Calculated properties

[HSE06-D3(BJ)//r2SCAN+rVV10] amorphous HfO2 with 6.7 OH per nm², reaction OctPO3H2* → OctPO3H2 at a full inhibitor layer of octylphosphonic acid (bound by OctPO3H2 + OH* → PC8H17O3* + H* + H2O; 5.0 per nm²), 1.19 nm² cell (remark: r2SCAN+rVV10 missed its lab check on layers' densities and losses; one patch of a glass that a learned potential made): reaction energy (to the separated products) = 2.42 eV
[rev-vdW-DF2//r2SCAN+rVV10] bare copper(111), reaction RuO4 → RuO4* (between the inhibitors) at a full inhibitor layer of octylphosphonic acid (bound by OctPO3H2 → PC8H18O3* + ½ H2; 5.4 per nm²), less one molecule per cell,, 1.48 nm² surface unit cell (remark: not checked against measurements; the inhibitors move aside, over an unknown barrier; the reference layer relaxed to a lower form): reaction energy (from the separated reactants to the adsorbed products) = -1.59 eV
[transition-state theory on rev-vdW-DF2//r2SCAN+rVV10] non-crystalline SiO2 with 4.1 surface OH groups per square nanometer, reaction O-[C3H9Si]* + Al(iBu)3 → O-Al(iBu)2* + [C3H9Si]iBu (Al(iBu)3 = triisobutylaluminium) at a full inhibitor layer of (dimethylamino)trimethylsilane (bound by SiMe3(NMe2) + H* → SiC3H9* + C2H7N; 2.8 per nm²), less one molecule per cell,, lateral cell area 1.45 nm², under 10 Pa of gas (remark: not checked against measurements; includes a rearrangement of the surface; one patch of a glass that a learned potential made; the slab has a lower form; with estimated vibrations): log10 of the net rate per site in s⁻¹, ignoring competing reactions (150 °C) = -23.0, log10 of the net rate per site in s⁻¹, ignoring competing reactions (250 °C) = -19.3, log10 of the net rate per site in s⁻¹, ignoring competing reactions (350 °C) = -16.8
[transition-state theory on rev-vdW-DF2//r2SCAN+rVV10] bare molybdenum(110), reaction MoO2Cl2 → MoO2Cl2* (between the inhibitors) at a full inhibitor layer of hexanethiol (bound by HexSH → C6H13S* + ½ H2; 5.9 per nm²), lateral cell area 1.54 nm², under 10 Pa of gas (remark: not checked against measurements; from a constrained structure, not a true saddle; other bonds change too; the inhibitors move aside, over an unknown barrier; the top may be a constrained point on the way into the layer; with estimated vibrations): log10 of the reverse rate constant in s⁻¹ (400 °C) = -17.1
[HSE06-D3(BJ)//r2SCAN+rVV10] wz-CoO(0001) with 5.7 bridging OH nm⁻², as a model of the native oxide on cobalt, reaction C3H9OSi* + H2 → C3H10OSi + H* at a full inhibitor layer of (dimethylamino)trimethylsilane (bound by SiMe3(NMe2) + H* → SiC3H9* + C2H7N; 2.8 per nm²), 1.40 nm² surface unit cell (remark: r2SCAN+rVV10 missed its lab check on layers' densities and losses): transition-state energy (relative to the separated reactants) = 0.75 eV, largest barrier from a minimum on the path itself = 0.70 eV, reaction energy (from the separated reactants to the adsorbed products) = 0.61 eV, reaction energy (from the separated reactants to the separated products) = 1.72 eV, desorption energy of the gaseous product = 1.11 eV
[r2SCAN+rVV10] bare TiN(100) surface, reaction C6H5S* + H2 → PhSH + H* at a full inhibitor layer of benzenethiol (bound by PhSH → C6H5S* + ½ H2; 2.8 per nm²), 1.78 nm² surface unit cell (remark: this method missed its lab check on layers' densities and losses; other bonds change too): reaction energy (from the separated reactants to the separated products) = 2.27 eV, desorption energy of the gaseous product = 1.56 eV
[transition-state theory on r2SCAN+rVV10] disordered RuO2/Ru(0001) with 3.8 OH nm⁻², a stand-in for ruthenium's native oxide, reaction Ru(EtCp)2 → C14H17Ru* + H* (by C-H scission, and then H2O leaves to the gas; Ru(EtCp)2 = bis(ethylcyclopentadienyl)ruthenium) at a full inhibitor layer of pyridine (bound by pyridine → pyridine*; 1.9 per nm²), less one molecule per cell,, lateral cell area 1.57 nm², under 10 Pa of gas (remark: not checked against measurements; one patch of a glass that a learned potential made; with estimated vibrations): Arrhenius activation energy of desorption of the gaseous product (250 °C) = 0.99 eV, log10 of the prefactor of desorption of the gaseous product in s⁻¹ (250 °C) = 13.3, log10 of the rate constant of desorption of the gaseous product in s⁻¹ (250 °C) = 3.8
[transition-state theory on rev-vdW-DF2//r2SCAN+rVV10] amorphous Al2O3 surface with 7.2 F atoms per nm², reaction [C6H6N]H* + Hf(NMe2)4 → [C6H6N]Hf(NMe2)3* + HNMe2 (Hf(NMe2)4 = tetrakis(dimethylamido)hafnium) at a full inhibitor layer of aniline (bound by aniline → aniline*; 0.9 per nm²), lateral cell area 1.11 nm², under 10 Pa of gas (remark: not checked against measurements; an unconfirmed saddle; one patch of a glass that a learned potential made; the slab has a lower form; with estimated vibrations): Arrhenius activation energy of the reaction from the adsorbed state (250 °C) = 0.43 eV, log10 of the rate constant of the reaction from the adsorbed state in s⁻¹ (250 °C) = 9.0, log10 of the reverse rate constant in s⁻¹ (250 °C) = 8.3, log10 of the reaction probability per collision (250 °C) = -1.2
[RPBE//r2SCAN+rVV10] bare ruthenium(0001), reaction Ir(MeCp)(chd) → Ir(MeCp)* + chd* (Ir(MeCp)(chd) = (1,3-cyclohexadiene)(methylcyclopentadienyl)iridium), 1.01 nm² surface unit cell (remark: r2SCAN+rVV10 missed its lab check on barriers; crowded by its periodic images; the adsorbed molecule has a nearly broken bond; the saddle covers only part of the step): activation barrier (from the adsorbed state) = 0.79 eV
[r2SCAN+rVV10] bare cobalt(0001), reaction Ru(chd)(CO)3 → Ru(chd)(CO)2* + CO* (Ru(chd)(CO)3 = tricarbonyl(1,3-cyclohexadiene)ruthenium), 0.84 nm² surface unit cell (remark: this method missed its lab check on barriers; a lower path may exist; a structure isn't fully relaxed): activation barrier (from the adsorbed state) = 0.31 eV, transition-state energy (relative to the separated reactants) = -2.52 eV
[transition-state theory on rev-vdW-DF2//r2SCAN+rVV10] bare tungsten(110), reaction Hf(MeCp)2Me2 → C14H19Hf* + H* (by C-H scission; Hf(MeCp)2Me2 = dimethylbis(methylcyclopentadienyl)hafnium) at a full inhibitor layer of bis(dimethylamino)dimethylsilane (bound by SiMe2(NMe2)2 → SiC4H12N* + C2H6N*; 1.3 per nm²), less one molecule per cell,, lateral cell area 1.48 nm², under 10 Pa of gas (remark: not checked against measurements; a higher saddle may lie on the way; with estimated vibrations): Arrhenius activation energy of the reaction from the adsorbed state (250 °C) = 0.23 eV, log10 of the rate constant of the reaction from the adsorbed state in s⁻¹ (250 °C) = 10.9, log10 of the reverse rate constant in s⁻¹ (250 °C) = 3.8, log10 of the reaction probability per collision (250 °C) = 0.0
[RPBE//r2SCAN+rVV10] bare platinum(111), reaction C5H7O2* + H2 → Hacac + H* at a full inhibitor layer of acetylacetone (enol) (bound by Hacac → C5H7O2* + ½ H2; 2.4 per nm²), 1.67 nm² surface unit cell (remark: r2SCAN+rVV10 missed its lab check on layers' densities and losses): reaction energy (from the separated reactants to the adsorbed products) = -0.31 eV, reaction energy (from the separated reactants to the separated products) = -1.39 eV, desorption energy of the gaseous product = -1.08 eV
[HSE06-D3(BJ)//r2SCAN+rVV10] β-Si3N4(0001) with 6.0 OH and 6.0 NH per nm², carrying the product of Ru(chd)(CO)3 → Ru(chd)(CO)2* + CO, reaction Ru(chd)(CO)2* + H2 → RuH(CO)2(chd·H)* (and then RuC8H10O2 leaves to the gas), 1.50 nm² cell (remark: not checked against measurements; the reference surface relaxed to a lower form; the slab has a lower form): reaction energy (from the separated reactants to the adsorbed products) = -0.76 eV, reaction energy (from the separated reactants to the separated products) = 0.10 eV, desorption energy of the gaseous product = 0.86 eV
[transition-state theory on HSE06-D3(BJ)//r2SCAN+rVV10] amorphous MoO3 with 4.1 × 10¹⁴ OH/cm² (model of Mo native oxide), (2,4-dimethylpentadienyl)(ethylcyclopentadienyl)ruthenium adsorbed, 1.46 nm² surface unit cell (remark: not checked against measurements; an electron probably moves on adsorption; its electronic state is in doubt; one patch of a glass that a learned potential made; the adsorbed molecule is an ion): Arrhenius activation energy of molecular desorption (250 °C) = 1.85 eV, log10 of the rate constant of molecular desorption in s⁻¹ (150 °C) = -4.6, log10 of the rate constant of molecular desorption in s⁻¹ (250 °C) = -0.3, log10 of the rate constant of molecular desorption in s⁻¹ (350 °C) = 2.5, log10 of the rate constant of molecular desorption in s⁻¹ (450 °C) = 4.5